[Sb(O2)(OH)5]²⁻(aq), octahedral, singlet, ligand bound by 1 O; ligand, in any protonation state: peroxide by ωB97M-V/SMD//B3LYP-D4 with no outer waters => Wiberg bond order from Sb to the ligand's O 0.56, lowest Wiberg bond order from Sb to hydroxide 0.54, highest Wiberg bond order from Sb to hydroxide 0.59